{"formula": "orthorhombic CdBeO₂ (cadmium beryllium oxide)", "sg": "Pna2₁", "xc": "r2SCAN", "elastic constant (C44) [GPa]": 71.4, "elastic constant (C55) [GPa]": 48.2, "elastic constant (C66) [GPa]": 74.7}
{"formula": "orthorhombic Cr₂FeC (chromium iron carbide)", "sg": "Pnma", "xc": "r2SCAN", "magnetic moment [μB per atom]": 0.4}
{"formula": "triclinic KSb₂Cl₇", "sg": "P1̄", "case": "121Sb Mössbauer spectrum", "xc": "r2SCAN+rVV10", "mean isomer shift against InSb [mm/s]": -7.95}
{"formula": "monoclinic TlMgRu₂O₈ (thallium magnesium ruthenium oxide)", "sg": "C2/m", "xc": "r2SCAN", "magnetisation [T]": 0.18, "spin polarisation at Fermi level [%]": 100}
{"formula": "Cs2AgCmI6", "sg": "Fm-3m", "xc": "HSE06", "computed band gap [eV]": 3.3}
{"formula": "tetragonal Rb₄YPu₃O₁₂ (rubidium yttrium plutonium oxide)", "sg": "I4/mmm", "xc": "HSE06", "computed band gap [eV]": 2.1}
{"formula": "Cs2Ag2PaSe4", "sg": "C2/m", "xc": "r2SCAN+rVV10", "sizes of spin moments (with spin-orbit coupling, Pa) [μB]": 0.91}
{"formula": "MgZr3O", "sg": "Pm-3m", "xc": "r2SCAN", "shear modulus [GPa]": 24.3, "Young's modulus [GPa]": 68.4, "Poisson ratio": 0.41, "density [g/cm³]": 5.70, "hydrostatic bulk modulus [GPa]": 123, "universal anisotropy index": 1.6}